Calculated properties

an O vacancy with added NH near the interface of amorphous Al2O3 on amorphous InGaZnO4 (1.5 angstroms inside the InGaZnO4 (amorphous) from interface 1) was studied in r2SCAN meta-GGA (remark: one site in one model; a metastable level in HSE06; the glass itself may hold the carrier; the passivant doesn't stay bonded at the defect; includes a wider rearrangement of the stack; an unsure charge correction; the same calculation in HSE06 missed its lab check), where its +5/+4 trap level above the valence band edge of amorphous InGaZnO4 equals 1.48 eV and its +4/+3 trap level above the valence band edge of amorphous InGaZnO4 equals 0.82 eV.
Within TASK, substitutional tin (Sn_Ga) with additional fluorine near the a-HfO2/a-InGaZnO4 heterointerface (1.1 angstroms inside the InGaZnO4 (amorphous) from interface 1) (remark: one site in one model; the glass itself may hold the carrier; the passivant doesn't stay bonded at the defect; includes a wider rearrangement of the stack; involves a charge at which the stack's own anions bond to each other; the same calculation in HSE06 missed its lab check) is found to have a +2/0 trap level above the valence band edge of amorphous InGaZnO4 of 0.64 eV.
N_O near the a-SiO2/a-InGaZnO4 interface (distance to interface 1 = 0.3 Å, in a-SiO2, nearest neighbors 1 × In, 1 × Si, 1 × Zn) was studied in HSE06 hybrid DFT (remark: one site in one model; a metastable level; a nearby site is lower; a lower state of another sort isn't counted; includes a wider rearrangement of the stack; not converged with the cell's size; an unsure charge correction; its depth differs with its charge; this method missed its lab check), where its +5/+4 trap level above the valence band edge of amorphous InGaZnO4 equals 2.29 eV, its (+5/+4) charge transition level below the CBM of amorphous InGaZnO4 equals 0.33 eV, its +5/+4 trap level above the valence band edge of amorphous SiO2 equals 2.69 eV, its (+5/+4) charge transition level below the CBM of amorphous SiO2 equals 4.78 eV, its +4/+3 trap level above the valence band edge of amorphous InGaZnO4 equals 1.60 eV and its (+4/+3) charge transition level below the CBM of amorphous InGaZnO4 equals 1.03 eV.